Computed values

Calculations on Ti3Co2PdGe3 (Amm2) with LDA (remark: doubtful: it includes the strain energy of another functional's geometry) yield an energy of mixing from TiPdGe and TiCoGe in the P31m structure of 14.92 meV/atom.